- Pt3Au (space group Cmmm): optB88-vdW atomic volume 16.4 Å^3/atom